The reaction SiMe3(NMe2) → SiMe3* + NMe2* (opening one of the surface's Si-O bonds; SiMe3(NMe2) = (dimethylamino)trimethylsilane) on amorphous SiO2 with 4.1 F per nm² (1.45 nm² cell) was studied in r2SCAN+rVV10 (remark: an unconfirmed saddle; one patch of a glass that a learned potential made; the slab has a lower form), where its transition-state Bader charge of the reacting O atom equals -1.69 e and its transition-state Bader charge of the reacting N atom equals -1.48 e.
Within r2SCAN+rVV10, the etch step CH3Cl(g) → CH3 (on 1 O) + Cl (on 1 Al) (CH3Cl breaking its C-Cl bond) on bare (0001) surface of α-Al2O3 (1.37 nm² cell) is found to have a transition-state Bader charge of the reacting O atom of -1.58 e, a transition-state Bader charge of the reacting Al atom of 2.56 e, a transition-state Bader charge of the reacting C atom of 0.07 e and a transition-state Bader charge of the reacting Cl atom of -0.65 e.